r²SCAN+rVV10 predicts that tetrakis(dimethylamido)hafnium adsorbed on a full inhibitor layer of 1-hexene (bound by BuCHCH2 → C6H11* + ½ H2; 3.4 per nm²), less one molecule per cell, on bare tungsten(110) (in-plane cell area 1.48 nm²) has a shortest H–W distance between the molecule and the surface (H in the molecule, W in the surface) of 2.58 Å, a Δz of the precursor's Hf from the undisturbed layer's top heavy atom, positive above it of 0.8 Å and a net charge of the adsorbed molecule by Bader charge analysis of -0.02 e.